Computed values

Calculations on InPtCoTi (F-43m) with r²SCAN yield a bare intraband plasma frequency ħω_p of 2.02 eV, a ħω of the lowest plasmon of 13.84 eV, an interband absorption edge of 0.74 eV, a total solar absorptance of an opaque surface of 49 %, a daylight transmission at 10 nm thickness of 19 % and a ⟨ε_2^inter⟩ (800–2500 nm) of 15.

Calculations on Hf6ZnSe2 (P-62m) with r²SCAN yield a bare intraband plasma frequency ħω_p of 2.38 eV, a smallest principal value of unscreened ħω_p of 2.29 eV, a ħω of the lowest plasmon of 19.30 eV, a Q_LSP (−ε′/ε″) at 633 nm of 0.07, a total solar absorptance of an opaque surface of 42 % and a daylight transmission at 10 nm thickness of 20 %.